Computed values

hydrogen interstitial (H_i) in a-InGaZnO4 quenched at a rate of 270 K/ps (simulation cell of 168 atoms, sample ID 6) was studied in DD-PBE0 + transition-state theory with r²SCAN prefactors (remark: a learned potential made the glass; the activation energy is too high, to judge by measurements), where its log10 defect diffusivity (cm²/s), 300 °C, EF at conduction band minimum, trapping at q = -1 equals -13.5.